DFT results

MACE-MPA-0 (machine-learned potential) run on Sc2Hf2O7 (space group C2/m) finished: cell volume per atom = 14.9 Å³ per atom
HSE06 hybrid DFT run on Ta2Mn2IrRh3 (space group Fmmm) (remark: doubtful: it relaxed to a cell whose proportions differ from the given one's by over 8%) finished: ΔE_f = -0.65 eV/atom
HSE06 hybrid DFT run on Ag2CdSiSSe3 (space group Cm), biaxially strained by -1% in the (001) plane finished: a-axis lattice constant = 8.025 Å, b-axis lattice constant = 8.130 Å, cell parameter along the c axis = 7.266 Å, mass density = 5.226 g/cm³, average nearest-neighbor distance = 2.351 Å, shortest Ag nearest-neighbour distance = 2.542 Å
GGA-PBEsol run on CsCl-type ScAg finished: compression modulus = 92 GPa